Simulation summary

compound & space group & theory & refractive index at 589 nm (across c) & refractive index at 589 nm (along c) \\
\hline
rhombohedral Na$_2$Pb(OH)$_6$ & R-3, no. 148 & r2SCAN+rVV10 shifted to the HSE06 gap & 1.75 & 1.68 \\